We ran r²SCAN+rVV10 on antipolar orthorhombic (Pbca) HfO2 with Si on 6.25% of the cation sites (clamped to the polar phase's (001) plane at +1% biaxial strain, in its own lowest orientation, one quasi-random Hf30Si2O64 cell) (remark: not checked against measurements) and found that its shortest lattice parameter of the pseudocubic cell is 4.929 Å, its intermediate pseudocubic lattice parameter is 5.037 Å and its length of the longest pseudocubic cell edge is 5.323 Å.
We ran LDA on Hf₀.₅Zr₀.₅O₂ + 6.25 at.% Sc (cation basis), orthorhombic Pbca, antipolar, with 1.56% of O sites empty to balance the dopant charge (clamped to the polar phase's (111) plane at -1% biaxial strain, in its own lowest orientation, one quasi-random Hf15Zr15Sc2O63 cell) (remark: not checked against measurements) and found that its shortest lattice parameter of the pseudocubic cell is 4.952 Å, its intermediate pseudocubic lattice parameter is 5.017 Å and its length of the longest pseudocubic cell edge is 5.163 Å.
When ZrO₂:Y (Pca2₁, 6.25% cation-site substitution, 1.56% of O sites vacant for charge balance) (clamped to the polar phase's (001) plane at +2% biaxial strain, in its own lowest orientation, one quasi-random Zr30Y2O63 cell) is calculated with r²SCAN+rVV10 (remark: not checked against measurements), the shortest lattice parameter of the pseudocubic cell is 5.018 Å, the intermediate pseudocubic lattice parameter is 5.178 Å and the length of the longest pseudocubic cell edge is 5.386 Å.
We ran HSE on monoclinic (P21/c) Hf0.5Zr0.5O2 with La on 6.25% of the cation sites and F on 3.12% of the anion sites (stress-free, one quasi-random Hf15Zr15La2O62F2 cell) (remark: not checked against measurements) and found that its shortest lattice parameter of the pseudocubic cell is 5.195 Å, its intermediate pseudocubic lattice parameter is 5.209 Å and its length of the longest pseudocubic cell edge is 5.363 Å.
We ran r²SCAN on the non-polar Pbcn phase of Hf₀.₅Zr₀.₅O₂ with 6.25% of the cations replaced by Ti (clamped to the polar phase's (111) plane at +3% biaxial strain, in its own lowest orientation, one quasi-random Hf15Zr15Ti2O64 cell) (remark: not checked against measurements) and found that its shortest lattice parameter of the pseudocubic cell is 5.024 Å, its intermediate pseudocubic lattice parameter is 5.199 Å and its length of the longest pseudocubic cell edge is 5.593 Å.
When P42/nmc tetragonal ZrO₂ containing 6.25% barium and 6.25% molybdenum on the metal sites (stress-free, one quasi-random Zr28Ba2Mo2O64 cell) is calculated with GGA-PBEsol (remark: not checked against measurements; the tetragonal cell is distorted, and is tetragonal only on average), the shortest lattice parameter of the pseudocubic cell is 5.127 Å, the intermediate pseudocubic lattice parameter is 5.159 Å and the length of the longest pseudocubic cell edge is 5.227 Å.
When HfO₂:Ba (Pca2₁, 3.12% cation-site substitution, 1.56% of O sites vacant for charge balance) (clamped to the polar phase's (001) plane at -3% biaxial strain, in its own lowest orientation, one quasi-random Hf31BaO63 cell) is calculated with LDA (remark: not checked against measurements), the shortest lattice parameter of the pseudocubic cell is 4.829 Å, the intermediate pseudocubic lattice parameter is 5.046 Å and the length of the longest pseudocubic cell edge is 5.258 Å.
When Ca-doped monoclinic HfO₂ (P21/c) with Ca on 3.12% of cation sites and charge-compensating vacancies on 1.56% of O sites (clamped to the polar phase's (111) plane at +1% biaxial strain, in its own lowest orientation, one quasi-random Hf31CaO63 cell) is calculated with LDA (remark: not checked against measurements), the shortest lattice parameter of the pseudocubic cell is 4.874 Å, the intermediate pseudocubic lattice parameter is 5.026 Å and the length of the longest pseudocubic cell edge is 5.245 Å.
When P42/nmc tetragonal HfO₂ containing 6.25% yttrium and 6.25% niobium on the metal sites (stress-free, one quasi-random Hf28Y2Nb2O64 cell) is calculated with r²SCAN+rVV10 (remark: not checked against measurements), the shortest lattice parameter of the pseudocubic cell is 5.065 Å, the intermediate pseudocubic lattice parameter is 5.077 Å and the length of the longest pseudocubic cell edge is 5.185 Å.
When La,Ta co-doped antipolar orthorhombic Pbca HfO₂ with 3.12% La and 3.12% Ta on the cation sites (stress-free, one quasi-random Hf30LaTaO64 cell) is calculated with GGA-PBEsol (remark: not checked against measurements), the shortest lattice parameter of the pseudocubic cell is 5.009 Å, the intermediate pseudocubic lattice parameter is 5.062 Å and the length of the longest pseudocubic cell edge is 5.228 Å.
When polar orthorhombic (Pca21) ZrO₂ with Si on 6.25% of the cation sites (clamped to the polar phase's (111) plane at +1% biaxial strain, in its own lowest orientation, one quasi-random Zr30Si2O64 cell) is calculated with r²SCAN+rVV10 (remark: not checked against measurements; the best-oriented polar phase is strongly distorted), the shortest lattice parameter of the pseudocubic cell is 5.067 Å, the intermediate pseudocubic lattice parameter is 5.080 Å and the length of the longest pseudocubic cell edge is 5.297 Å.
When P42/nmc tetragonal Hf₀.₅Zr₀.₅O₂, Mg on 6.25% of cation sites, compensating O vacancies on 3.12% of O sites (clamped to the polar phase's (001) plane at 0% biaxial strain, in its own lowest orientation, one quasi-random Hf15Zr15Mg2O62 cell) is calculated with GGA-PBEsol (remark: not checked against measurements; the tetragonal cell is distorted, and is tetragonal only on average), the shortest lattice parameter of the pseudocubic cell is 5.040 Å, the intermediate pseudocubic lattice parameter is 5.055 Å and the length of the longest pseudocubic cell edge is 5.214 Å.
We ran r²SCAN+rVV10 on Sc-doped monoclinic ZrO₂ (P21/c) with Sc on 6.25% of cation sites and charge-compensating vacancies on 1.56% of O sites (clamped to the polar phase's (111) plane at +1% biaxial strain, in its own lowest orientation, one quasi-random Zr30Sc2O63 cell) (remark: not checked against measurements) and found that its shortest lattice parameter of the pseudocubic cell is 4.959 Å, its intermediate pseudocubic lattice parameter is 5.103 Å and its length of the longest pseudocubic cell edge is 5.316 Å.
We ran LDA on antipolar orthorhombic (Pbca) Hf0.5Zr0.5O2 with Dy on 18.8% of the cation sites and compensating vacancies on 4.69% of the O sites (stress-free, one quasi-random Hf13Zr13Dy6O61 cell) (remark: not checked against measurements; the antipolar phase is strongly distorted; a more distorted form of the stress-free antipolar phase is lower) and found that its shortest lattice parameter of the pseudocubic cell is 5.055 Å, its intermediate pseudocubic lattice parameter is 5.097 Å and its length of the longest pseudocubic cell edge is 5.171 Å.
When polar orthorhombic (Pca21) ZrO₂ (clamped to the polar phase's (001) plane at +2% biaxial strain, in its own lowest orientation) is calculated with r²SCAN (remark: not checked against measurements), the shortest lattice parameter of the pseudocubic cell is 5.015 Å, the intermediate pseudocubic lattice parameter is 5.173 Å and the length of the longest pseudocubic cell edge is 5.392 Å.
We ran GGA-PBEsol on La-doped monoclinic HfO₂ (P21/c) with La on 12.5% of cation sites and charge-compensating vacancies on 3.12% of O sites (clamped to the polar phase's (001) plane at 0% biaxial strain, in its own lowest orientation, one quasi-random Hf28La4O62 cell) (remark: not checked against measurements) and found that its shortest lattice parameter of the pseudocubic cell is 5.091 Å, its intermediate pseudocubic lattice parameter is 5.261 Å and its length of the longest pseudocubic cell edge is 5.336 Å.
We ran r²SCAN+rVV10 on La-doped monoclinic ZrO₂ (P21/c) with La on 6.25% of cation sites and charge-compensating vacancies on 1.56% of O sites (clamped to the polar phase's (001) plane at +2% biaxial strain, in its own lowest orientation, one quasi-random Zr30La2O63 cell) (remark: not checked against measurements) and found that its shortest lattice parameter of the pseudocubic cell is 5.182 Å, its intermediate pseudocubic lattice parameter is 5.188 Å and its length of the longest pseudocubic cell edge is 5.406 Å.
We ran r²SCAN+rVV10 on ZrO₂ + 6.25 at.% Al (cation basis), orthorhombic Pbca, antipolar, with 1.56% of O sites empty to balance the dopant charge (clamped to the polar phase's (111) plane at -1% biaxial strain, in its own lowest orientation, one quasi-random Zr30Al2O63 cell) (remark: not checked against measurements) and found that its shortest lattice parameter of the pseudocubic cell is 5.028 Å, its intermediate pseudocubic lattice parameter is 5.067 Å and its length of the longest pseudocubic cell edge is 5.211 Å.
We ran LDA on polar orthorhombic (Pca21) HfO₂ with Ce on 6.25% of the cation sites (clamped to the polar phase's (111) plane at +3% biaxial strain, in its own lowest orientation, one quasi-random Hf30Ce2O64 cell) (remark: not checked against measurements) and found that its shortest lattice parameter of the pseudocubic cell is 5.074 Å, its intermediate pseudocubic lattice parameter is 5.076 Å and its length of the longest pseudocubic cell edge is 5.265 Å.
When monoclinic (P21/c) ZrO2 with Ga on 6.25% of the cation sites and Nb on 6.25% of the cation sites (stress-free, one quasi-random Zr28Ga2Nb2O64 cell) is calculated with r²SCAN (remark: not checked against measurements), the shortest lattice parameter of the pseudocubic cell is 5.130 Å, the intermediate pseudocubic lattice parameter is 5.172 Å and the length of the longest pseudocubic cell edge is 5.342 Å.
When P42/nmc tetragonal Hf₀.₅Zr₀.₅O₂, Cd on 9.38% of cation sites, compensating O vacancies on 4.69% of O sites (stress-free, one quasi-random Zr15Hf14Cd3O61 cell) is calculated with GGA-PBEsol (remark: not checked against measurements; the tetragonal cell is distorted, and is tetragonal only on average), the shortest lattice parameter of the pseudocubic cell is 5.092 Å, the intermediate pseudocubic lattice parameter is 5.104 Å and the length of the longest pseudocubic cell edge is 5.120 Å.
When Hf₀.₅Zr₀.₅O₂ + 9.38 at.% Ni (cation basis), orthorhombic Pbca, antipolar, with 4.69% of O sites empty to balance the dopant charge (stress-free, one quasi-random Zr15Hf14Ni3O61 cell) is calculated with r²SCAN+rVV10 (remark: not checked against measurements; an electronic state is unsure), the shortest lattice parameter of the pseudocubic cell is 5.018 Å, the intermediate pseudocubic lattice parameter is 5.082 Å and the length of the longest pseudocubic cell edge is 5.190 Å.
We ran LDA on sub-stoichiometric tetragonal ZrO₂ (P42/nmc) with 3.12% uncompensated vacancies on O sites (clamped to the polar phase's (001) plane at +2% biaxial strain, in its own lowest orientation, Zr32O62 cell) (remark: not checked against measurements) and found that its shortest lattice parameter of the pseudocubic cell is 4.965 Å, its intermediate pseudocubic lattice parameter is 5.118 Å and its length of the longest pseudocubic cell edge is 5.316 Å.
We ran r²SCAN+rVV10 on non-polar orthorhombic (Pbcn) HfO2 with Ti on 12.5% of the cation sites (stress-free, one quasi-random Hf28Ti4O64 cell) (remark: not checked against measurements) and found that its shortest lattice parameter of the pseudocubic cell is 4.861 Å, its intermediate pseudocubic lattice parameter is 5.161 Å and its length of the longest pseudocubic cell edge is 5.679 Å.